Computed values

## SnAg (R-3m)
LDA results
computed energy gap: 0.00 eV